Within r2SCAN+rVV10 with HSE06 band edges, a Zr-for-Tb substitution in orthorhombic BaTb2S4 (Pnma, orthorhombic) (site 4c at 0.08 0.25 0.9) (remark: further charges may be stable) is found to have a PL band width W(300 K) for hole capture by the 0 state of 0.33 eV.